Computed values

compound	symmetry	system	theory	remark	migration energy Em within the (001) plane excluding ZPE [eV]	ZPE-corrected (001) in-plane migration barrier (ZPE from r2SCAN) [eV]
Al₃Ni₂	P3̄m1	interstitial nitrogen diffusion	PBEsol on rescaled r2SCAN geometries	not checked against measurements; the lowest interstitial has a host atom off its site, which may take a high barrier to reach; in the undisturbed crystal it would dissolve less, bind to vacancies more strongly and perhaps move faster; the barrier within one plane is at rougher settings; one hop wasn't confirmed by a DFT saddle, so a barrier may be higher; reaching this path from the most stable site may cost more	0.62	0.60
Ti₂CN	I4₁/amd	interstitial boron diffusion	r2SCAN+rVV10 on rescaled r2SCAN geometries	not checked against measurements	1.13	1.12
HfB2	P6/mmm	C migration by the interstitial mechanism	PBEsol on rescaled r2SCAN geometries	not checked against measurements	1.26	1.20
tantalum diboride	P6/mmm	interstitial chlorine diffusion	PBEsol on rescaled r2SCAN geometries	not checked against measurements; the real crystal is probably full of vacancies, unlike this ideal one; the small cell strains the interstitial, raising its energy; the small cell strains the saddle, raising its energy	0.86	0.84